Cr₂WMoN₄ in Pmm2 was studied in WC, where its magnetic moment per atom equals 0.19 μB per atom. Within PET-OMAD-S+D3(BJ) (machine-learned potential), Cd₂Zn₃Se₄Te in Imm2 (-1.5% biaxial strain in the (001) plane) is found to have a cell volume per atom of 24.6 Å3/atom. Within PET-OMAD-S (machine-learned potential), fluorite-type CoSi2 in Fm-3m (+1.5% biaxial strain in the (001) plane, other dimensions held) is found to have an E_strained − E_unstrained of 7.701 meV/atom and an avg. in-plane stress (+ = tension) of 6.230 GPa. Within HSE06@PBE, Mg₂PCl in R3m (-1.2% biaxial strain in the (0001) plane) is found to have a computed electronic band gap of 1.01 eV. KZn₂ in Fd3̄m was studied in SevenNet-0 (machine-learned potential), where its formation energy equals 0.05 eV atom⁻¹. Within rev-vdW-DF2, Mo₂SSe₃ in P3m1 is found to have a computed minimum direct band gap of 1.192 eV. In₂S₃ in R3̄c (+1.6% biaxial strain in the (0001) plane) was studied in GW (G0W0 from PBE) (remark: doubtful: the step to a band edge, which was taken from another method's bands, may not hold here), where its computed minimum direct band gap equals 0.766 eV. In the lab, unstrained In2S3 (β, I41/amd) shows a smallest direct gap of 2.03 eV (300 K, optical). WMoO₆ in P4/n (+0.5% biaxial strain in the (001) plane) was studied in SevenNet-l3i5 (machine-learned potential), where its E_strained − E_unstrained equals 0.205 meV/atom and its avg. in-plane stress (+ = tension) equals 0.511 GPa. Ba₂SnTiO₆ in Amm2 (+1% uniaxial strain along [001]) was studied in r2SCAN, where its computed electronic band gap equals 2.82 eV. SnHfO₄ in Cmmm was studied in r2SCAN, where its Debye temperature from elastic constants equals 517.9 K. CdSnO₂ in P4/nmm was studied in rev-vdW-DF2, where its formation energy equals -1.03 eV atom⁻¹. In2GaAlP4 in P-4m2 (on the lattice of In2GaAlAs4) was studied in HSE06, where its computed electronic band gap equals 1.05 eV. As measured, unstrained Al0.25Ga0.25In0.5P (alloy, F-43m) has a band gap of 2.25 eV (disordered alloy, at direct-indirect crossover composition). A free-standing 2D crystal of WTe₂ (-1.6% uniaxial strain in its plane, at right angles to a shortest lattice vector) was studied in HSE06@PBE (remark: doubtful: the step to a band edge, which was taken from another method's bands, may not hold here), where its electron affinity equals 3.12 eV. Hf₆CN₃ in Pm (+1.5% biaxial strain in the (100) plane, other dimensions held) was studied in r2SCAN, where its nearest-neighbor distance averaged over all atoms equals 2.270 angstrom, its minimum distance from Hf to its nearest neighbors equals 2.262 angstrom and its first-shell Hf bond distance (max.) equals 2.321 angstrom. In5AlP6 in P-4m2 (+2.4% uniaxial strain along [001]) was studied in PBEsol, where its computed minimum direct band gap equals 0.571 eV. Within LDA (VWN), KAuS in Cmcm (-2.4% uniaxial strain along [001]) is found to have an orientationally averaged effective hole mass (harmonic average) of 0.807 m_e.